Calculated properties

- first transition state in water for Si-N bond scission in the SiN cluster model Si(NHSiH<sub>3</sub>)(NH<sub>2</sub>)<sub>2</sub>-NHSiH<sub>3</sub> by H<sub>3</sub>PO<sub>4</sub> in combination with H<sub>3</sub>O⁺, 3 further explicit waters, etchant at 1 mol/L, its parts already together, associative path; at this point: Si-O forms: ωB97M-V/SMD//B3LYP-D4 WBI of the Si–N bond to the leaving group 0.90, q<sub>IAO</sub>(central Si) 1.76 e, leaving-nitrogen IAO charge -1.15 e, WBI of the forming Si–O bond 0.18
- IM3 in the aqueous-phase attack of H<sub>3</sub>PO<sub>4</sub> on the Si-N bond of SiF<sub>3</sub>-NHCH<sub>3</sub> (SiCN cluster model), 3 further explicit waters, etchant at 1 mol/L, associative path; at this point: adduct: ωB97M-V/SMD//B3LYP-D4 WBI of the Si–N bond to the leaving group 0.46, q<sub>IAO</sub>(central Si) 1.94 e, leaving-nitrogen IAO charge -0.62 e
- first intermediate in the aqueous cleavage of the Si-N bond of Si(NHSiH3)(NH2)2-NHSiH3 (a cluster model of silicon nitride) by two HF, 3 further explicit waters, etchant at 1 mol/L, its parts already together, associative path; at this point: adduct: ωB97M-V/SMD//B3LYP-D4 WBI of the Si–N bond to the leaving group 0.74, q<sub>IAO</sub>(central Si) 1.76 e, leaving-nitrogen IAO charge -1.16 e, Si-F Wiberg bond order (new bond) 0.43
- second intermediate in the aqueous cleavage of the Si-N bond of Si(NH2)2(OH)-N(SiH3)2 (a cluster model of silicon nitride) by HO2⁻ (keeping its O-O bond), 3 further explicit waters, etchant at 1 mol/L, associative path; at this point: adduct: ωB97M-V/SMD//B3LYP-D4 WBI of the Si–N bond to the leaving group 0.35, q<sub>IAO</sub>(central Si) 1.73 e, leaving-nitrogen IAO charge -1.15 e